r2SCAN run on ErAs on O-terminated diamond (111) finished: interfacial energy σ = -5.22 J m⁻²
r2SCAN run on TaB2 on AlN(000-1) finished: interfacial energy σ = 1.53 J m⁻²